DFT results

[DFT (r2SCAN)] hexagonal MnPtGa (P63/mmc): mean on-site force constant Φ_ii of Mn = 95 N/m, mean on-site force constant Φ_ii of Pt = 139 N/m, mean on-site force constant Φ_ii of Ga = 135 N/m
[DFT (r2SCAN)] CaBi2PdO6 (R3): mean on-site force constant Φ_ii of Ca = 174 N/m, mean on-site force constant Φ_ii of Bi = 152 N/m, mean on-site force constant Φ_ii of Pd = 575 N/m, mean on-site force constant Φ_ii of O = 157 N/m
[DFT (r2SCAN)] SrMg2Pt (Cmcm): mean on-site force constant Φ_ii of Sr = 55 N/m, mean on-site force constant Φ_ii of Mg = 67 N/m, mean on-site force constant Φ_ii of Pt = 76 N/m
[r2SCAN+U] La5Mo4O16 (P1): mean on-site force constant Φ_ii of La = 165 N/m, mean on-site force constant Φ_ii of Mo = 480 N/m, mean on-site force constant Φ_ii of O = 181 N/m
[DFT (r2SCAN)] β-Ga2O3 (C2/m): mean on-site force constant Φ_ii of Ga = 325 N/m, mean on-site force constant Φ_ii of O = 261 N/m
[r2SCAN+rVV10] galena (PbS): mean on-site force constant Φ_ii of Pb = 52 N/m, mean on-site force constant Φ_ii of S = 56 N/m
[DFT (r2SCAN)] cubic double perovskite Ba2YIrO6: mean on-site force constant Φ_ii of Ba = 78 N/m, mean on-site force constant Φ_ii of Y = 236 N/m, mean on-site force constant Φ_ii of Ir = 690 N/m, mean on-site force constant Φ_ii of O = 159 N/m
[DFT (r2SCAN)] Ca2ScAlS5 (Cmc21): mean on-site force constant Φ_ii of Ca = 64 N/m, mean on-site force constant Φ_ii of Sc = 144 N/m, mean on-site force constant Φ_ii of Al = 212 N/m, mean on-site force constant Φ_ii of S = 121 N/m
[r2SCAN+U+rVV10] Ni3(PO4)2·8H2O (C2/m): mean on-site force constant Φ_ii of Ni = 221 N/m, mean on-site force constant Φ_ii of H = 250 N/m, mean on-site force constant Φ_ii of P = 989 N/m, mean on-site force constant Φ_ii of O = 447 N/m
[r2SCAN+rVV10] NaAcS2 (I41/amd): mean on-site force constant Φ_ii of Na = 25 N/m, mean on-site force constant Φ_ii of Ac = 133 N/m, mean on-site force constant Φ_ii of S = 77 N/m
[r2SCAN+U] Cs2MnP2O7 (Pnma): mean on-site force constant Φ_ii of Cs = 34 N/m, mean on-site force constant Φ_ii of Mn = 154 N/m, mean on-site force constant Φ_ii of P = 1014 N/m, mean on-site force constant Φ_ii of O = 340 N/m
[DFT (r2SCAN)] kesterite Ag2ZnGeS4 (I-4): mean on-site force constant Φ_ii of Ag = 45 N/m, mean on-site force constant Φ_ii of Zn = 104 N/m, mean on-site force constant Φ_ii of Ge = 244 N/m, mean on-site force constant Φ_ii of S = 144 N/m